DFT results

RPBE run on TiS (P63/mmc), compare: structure finished: band gap in RPBE = 0.00 eV
RPBE run on trigonal YGeI (P-3m1, #164), compare: mixture finished: band gap in RPBE = 0.00 eV